DFT results

At the r²SCAN with the gap of HSE06, with independent particles level, YSbSe3 (Pnma) shows a largest principal refractive index at 1310 nm of 3.50. According to r²SCAN with the gap of HSE06, with independent particles, LiCu5Al6Si11P20Se4 (P1) has a largest principal refractive index at 1310 nm of 3.07. According to r²SCAN with the gap of HSE06, with independent particles, InGaAl5Sb5As2 (P1) has a largest principal refractive index at 1310 nm of 3.36. According to r²SCAN with the gap of HSE06, with independent particles, YSb3Se6 (Pm) has a largest principal refractive index at 1310 nm of 3.87.